Computed values

CaLaRhCu (Amm2) by WC -> density of states within about 0.2 eV of the Fermi level 0.630 states/eV per atom, mean Fermi velocity 3.936 10⁵ m/s
Rh2CuSn (P4/mmm) by r2SCAN meta-GGA -> density of states within about 0.2 eV of the Fermi level 0.589 states/eV per atom, mean Fermi velocity 2.917 10⁵ m/s, Drude plasma energy (mean over directions) 3.695 eV, Drude plasma energy (in the basal plane) 3.537 eV, Drude plasma energy (along c) 3.992 eV, resistivity times mean free path, ρλ (mean over directions) 16.87 10⁻¹⁶ Ω m²
MgCuPdAu (No. 47) by rMS-RPBEl -> density of states within about 0.2 eV of the Fermi level 0.202 states/eV per atom, mean Fermi velocity 8.243 10⁵ m/s
ZrIrPtNi (Pmmm) by r2SCAN+rVV10 (remark: doubtful: the cells may be in different spin or electronic states, so their differences needn't come from the stated change) -> density of states within about 0.2 eV of the Fermi level 0.451 states/eV per atom, mean Fermi velocity 3.975 10⁵ m/s
Y₂AgCu₃ (No. 99) by DFT-LDA -> density of states within about 0.2 eV of the Fermi level 0.436 states/eV per atom
BaCuAlSi₂ (No. 119) by v2-sregTM -> density of states within about 0.2 eV of the Fermi level 0.240 states/eV per atom
Ti₄Al₃ (No. 191) by r2SCAN meta-GGA -> density of states within about 0.2 eV of the Fermi level 0.532 states/eV per atom
Zr3Al (P63/mmc) by DFT (PBEsol) -> density of states within about 0.2 eV of the Fermi level 0.848 states/eV per atom
trigonal BaSi2 (P-3m1), -2.4% uniaxial strain along [11-20], other dimensions held by HSE06 hybrid DFT -> density of states within about 0.2 eV of the Fermi level 0.230 states/eV per atom, mean Fermi velocity 6.281 10⁵ m/s
Ni₆SnAs (No. 123) by rev-vdW-DF2 -> density of states within about 0.2 eV of the Fermi level 0.647 states/eV per atom
WCo (No. 51) by r2SCAN+rVV10 -> density of states within about 0.2 eV of the Fermi level 0.810 states/eV per atom, mean Fermi velocity 4.033 10⁵ m/s
TaNbVW (No. 216) by DFT (PBEsol) -> density of states within about 0.2 eV of the Fermi level 1.170 states/eV per atom, mean Fermi velocity 5.206 10⁵ m/s, shear modulus (Hill average) 61.15 GPa, Young's modulus (Hill average) 168.1 GPa, elastic constant C11 331.3 GPa, elastic constant C12 169.2 GPa
HfSi₄C₅ (No. 8), constrained to the GeSi₄C₅ lattice by DFT-LDA -> density of states within about 0.2 eV of the Fermi level 0.254 states/eV per atom
AlB (No. 166) by DFT-LDA -> density of states within about 0.2 eV of the Fermi level 0.192 states/eV per atom, mean Fermi velocity 12.94 10⁵ m/s
Hf₂CuGa (No. 225) by r2SCAN meta-GGA -> density of states within about 0.2 eV of the Fermi level 0.298 states/eV per atom, Drude plasma energy (mean over directions) 2.354 eV, resistivity times mean free path, ρλ (mean over directions) 34.30 10⁻¹⁶ Ω m²
Sc₄PSe₃ (No. 221) by TM (remark: doubtful) -> density of states within about 0.2 eV of the Fermi level 0.472 states/eV per atom
TaNb₂MoCo₂ (No. 42) by DFT (PBEsol) -> density of states within about 0.2 eV of the Fermi level 0.944 states/eV per atom, shear modulus (Hill average) 84.87 GPa, Young's modulus (Hill average) 227.6 GPa, Drude plasma energy (mean over directions) 3.125 eV, resistivity times mean free path, ρλ (mean over directions) 13.78 10⁻¹⁶ Ω m², Poisson's ratio (Hill average) 0.341
IrNi (No. 123) by r2SCAN+SOC -> density of states within about 0.2 eV of the Fermi level 1.042 states/eV per atom
Sr₆CuN (No. 12), constrained to the Sr₆AuN lattice by DFT (PBEsol) -> density of states within about 0.2 eV of the Fermi level 0.767 states/eV per atom
Ca₂AuAg (No. 225) by r2SCAN meta-GGA -> density of states within about 0.2 eV of the Fermi level 0.689 states/eV per atom, mean Fermi velocity 6.544 10⁵ m/s, Drude plasma energy (mean over directions) 6.318 eV, resistivity times mean free path, ρλ (mean over directions) 9.554 10⁻¹⁶ Ω m²
VAg (P4/nmm), at 16 GPa by revTPSS -> density of states within about 0.2 eV of the Fermi level 0.992 states/eV per atom, mean Fermi velocity 3.067 10⁵ m/s
Ta₂Ni₃Ir (No. 166) by r2SCAN meta-GGA (remark: doubtful: the average over energy may be far from the value at the Fermi level itself, and can even change the other way) -> density of states within about 0.2 eV of the Fermi level 1.030 states/eV per atom
VInO₂ (No. 166) by rMS-RPBEl (remark: doubtful: the cells may be in different spin or electronic states, so their differences needn't come from the stated change) -> density of states within about 0.2 eV of the Fermi level 0.523 states/eV per atom, mean Fermi velocity 2.292 10⁵ m/s
HfNbBN (R3m), on the lattice of HfNbCN by HSE12 -> density of states within about 0.2 eV of the Fermi level 0.264 states/eV per atom, mean Fermi velocity 7.612 10⁵ m/s
C15 NbCo₂ by r2SCAN+SOC -> density of states within about 0.2 eV of the Fermi level 1.474 states/eV per atom
Hf₄CoAl (No. 97) by DFT (PBEsol) -> density of states within about 0.2 eV of the Fermi level 1.000 states/eV per atom, shear modulus (Hill average) 31.42 GPa, Young's modulus (Hill average) 87.24 GPa, elastic constant C11 180.2 GPa, elastic constant C12 120.3 GPa, elastic constant C13 102.7 GPa
Hf₂Sn (No. 65), +1% (100) biaxial strain by r2SCAN+rVV10 -> density of states within about 0.2 eV of the Fermi level 0.617 states/eV per atom, energy relative to the unstrained cell 1.851 meV/atom, mean in-plane stress, positive in tension 1.360 GPa
Cu₃Te₂ (No. 99) by HSEsol+SOC -> density of states within about 0.2 eV of the Fermi level 0.250 states/eV per atom
ZrGaCd₂ (No. 139), constrained to the ZrGaTl₂ lattice by r2SCAN meta-GGA -> density of states within about 0.2 eV of the Fermi level 0.844 states/eV per atom, mean Fermi velocity 4.212 10⁵ m/s
InLuZn (No. 189), constrained to the MgLuZn lattice by HSE06 hybrid DFT -> density of states within about 0.2 eV of the Fermi level 0.491 states/eV per atom
ZrV₄W (No. 216), P = 6 GPa by DFT-LDA -> density of states within about 0.2 eV of the Fermi level 1.338 states/eV per atom
WGeSi (No. 189) by vdW-DF3-opt1 -> density of states within about 0.2 eV of the Fermi level 0.570 states/eV per atom